Computed values

With r2SCAN, we obtain for a Re-on-Mg substitution (Re_Mg) in ordered Mg₀.₅Zn₀.₅O (space group Pmc2₁) (ordered phase of the alloy) (remark: this charge state isn't settled) a d_min(Re–O), q = +2 of 1.89 Å, an off-center distance of the Re dopant, charge state +2 of 0.38 Å, a d_min(Re–O), q = +1 of 1.89 Å and an off-center distance of the Re dopant, charge state +1 of 0.45 Å.